Calculated properties

Within r²SCAN, the AlTaSi (131) surface in Cmcm is found to have an E_vac − EF of 4.4 eV.
Ti₂Ge in I4/mmm was studied in r²SCAN, where its D_calc equals 5.72 g/cm3, its cohesive energy of the solid equals 5.06 eV per atom and its density of states at the Fermi level equals 0.68 per eV per atom.
Within r²SCAN, SiP₄ in R3̄m is found to have a D_calc of 3.38 g/cm3, an E_hull (compound itself excluded from the hull) of 241 meV/atom, a cohesive energy of the solid of 3.51 eV per atom and a density of states at the Fermi level of 0.33 per eV per atom.
SnMgCu₂Se₄ in I4̄ was studied in r²SCAN, where its a-axis lattice thermal conductivity at room temperature (r2SCAN, phonon BTE) equals 4.47 W/m-K, its r2SCAN lattice thermal conductivity κL in the b direction at room temperature from the phonon Boltzmann equation equals 4.47 W/m-K, its lattice contribution to the c-axis thermal conductivity at room temperature from Boltzmann transport theory at the r2SCAN level equals 4.71 W/m-K, its cutoff MFP giving half of the total lattice thermal conductivity at room temperature by the BTE with the r2SCAN meta-GGA equals 174.6 nm, its average LTC at room temperature excluding isotope scattering, from r2SCAN Boltzmann transport calculations equals 4.59 W/m-K and its proportion of the scattering of heat-conducting phonons due to four-phonon processes at room temperature with the r²SCAN meta-GGA equals 15 %.
Within Boltzmann equation in r²SCAN+rVV10, Bi₄SnK₈ in Fd3̄m (temperature: 300) is found to have a BTE-calculated mean phonon thermal conductivity κph at room temperature using the r²SCAN functional of 0.70 W/m-K, a lattice thermal conductivity along the least conductive direction at room temperature (BTE, r2SCAN) of 0.70 W/m-K, a r2SCAN Boltzmann-transport lattice thermal conductivity anisotropy (highest/lowest direction) at room temperature of 1.00, a mean relative phonon linewidth at room temperature (dispersion-corrected r2SCAN) of 2.7 % and a relative coherence contribution to the lattice thermal conductivity at room temperature (dispersion-corrected r2SCAN) of 16 %.
The (104) surface of Pb3Th5O4 in P4/mmm was studied in r²SCAN, where its E_vac − EF equals 3.2 eV.
Ca2YC6 in C2/m was studied in r²SCAN, where its minimum ħω_p over polarizations equals 0.86 eV, its middle principal plasma frequency normalised by the highest equals 0.83, its flat-surface solar absorptance equals 61 %, its visible light transmittance of a film 10 nm thick equals 83 %, its plasmonic quality factor −ε1/ε2 at 633 nm equals 0.33 and its reflectivity at 633 nm equals 27 %.
Within r²SCAN, ZnCu₅Ge₆O₁₈ in P2/m is found to have a highest magnetic moment on any atom of 0.68 μ_B, a magnetic polarization J of 0.00 T and an energy gain of the FM state over the most stable alternative spin configuration of -27 meV per magnetic atom.